Ti-Co-Cu compound Ti2CoCu in P4/mmm by GGA-PBEsol → atomic volume 13.2 Å^3/atom
Ge4 Si5 Sn3 in P3m1 by GGA-PBE → atomic volume 25.4 Å^3/atom
La-Sc-In compound La2ScIn9 in P-3m1 by GGA-PBEsol → atomic volume 24.8 Å^3/atom
Ag-Cd compound Ag7Cd in Cmmm by PET-OMat-S (machine-learned potential) → atomic volume 18.2 Å^3/atom
chromium titanium niobium nitride (CrTiNbN3) in P3m1 by GGA-PBEsol (remark: doubtful) → atomic volume 9.4 Å^3/atom
Pt-Co-Al compound PtCo2Al6 in P4/mmm by EAM (force field) → atomic volume 17.1 Å^3/atom
Pb2ZrTiO6 in Pmm2 by LDA+U → atomic volume 13.2 Å^3/atom
Ge1 Si1 in P3m1, +2% uniaxial strain parallel to [0001] by GGA-PBEsol → atomic volume 21.7 Å^3/atom